compound	symmetry	system	method	result
GaN	-	nearest-neighbor Be_i–Mn_Ga pair, charge +2, spin 2, about Cs symmetry, nucleus: Ga with 4 N at 1.94 to 1.98 Å, 3.15 Å from the atom with the most spin, mean of 2 alike	r2SCAN on HSE06 geometries	nuclear quadrupole coupling constant (NQCC) of gallium-69 8.65 MHz; net spin within the atom's Voronoi cell 0.003 electrons
beta-Ga2O3	C2/m	nearest-neighbor Li_i–Zn_Ga pair, charge +1, spin 1/2, on the Ga site with 4 O at a mean 1.84 Å, about C1 symmetry, nucleus: Ga with 4 O at 1.81 to 1.90 Å, 1.9 Å from the atom with the most spin	HSE06	nuclear quadrupole coupling constant (NQCC) of gallium-69 29.9 MHz; EFG asymmetry (Vxx − Vyy)/Vzz 0.57; net spin within the atom's Voronoi cell -0.004 electrons; spin-up minus spin-down s occupation in the atom's PAW sphere -0.003 electrons; site-projected net spin of p character (PAW sphere) -0.007 electrons; integrated d spin density inside the atomic PAW sphere 0.003 electrons